Simulation summary

a collision-limit estimate on CCSD(T)//PBE0-D3(BJ) run on the gas-phase reaction Y(SH)3 → Y(SH)2 + SH (remark: not checked against measurements) finished: log10 of an upper bound on the high-pressure rate constant in s⁻¹ (200 °C) = -25.8, log10 of an upper bound on the high-pressure rate constant in s⁻¹ (300 °C) = -18.2, log10 of an upper bound on the high-pressure rate constant in s⁻¹ (400 °C) = -12.9
a collision-limit estimate on r2SCAN-D4//PBE0-D3(BJ) run on gas-phase reaction GeMe(NH2)3 → GeMe(NH2)2 + NH2 (remark: not checked against measurements) finished: log10 of an upper bound on the high-pressure rate constant in s⁻¹ (200 °C) = -18.3, log10 of an upper bound on the high-pressure rate constant in s⁻¹ (300 °C) = -11.8, log10 of an upper bound on the high-pressure rate constant in s⁻¹ (400 °C) = -7.2
a collision-limit estimate on ωB97M-V//PBE0-D3(BJ) run on the gas-phase reaction [InCl2(NMe2)]2 → 2 InCl2(NMe2) (remark: not checked against measurements) finished: log10 of an upper bound on the high-pressure rate constant in s⁻¹ (200 °C) = -6.9, log10 of an upper bound on the high-pressure rate constant in s⁻¹ (300 °C) = -2.2, log10 of an upper bound on the high-pressure rate constant in s⁻¹ (400 °C) = 1.1
a collision-limit estimate on r2SCAN-D4//PBE0-D3(BJ) run on gas-phase reaction NHBr2 → NBr2 + H (remark: not checked against measurements) finished: log10 of an upper bound on the high-pressure rate constant in s⁻¹ (200 °C) = -18.7, log10 of an upper bound on the high-pressure rate constant in s⁻¹ (300 °C) = -12.5, log10 of an upper bound on the high-pressure rate constant in s⁻¹ (400 °C) = -8.2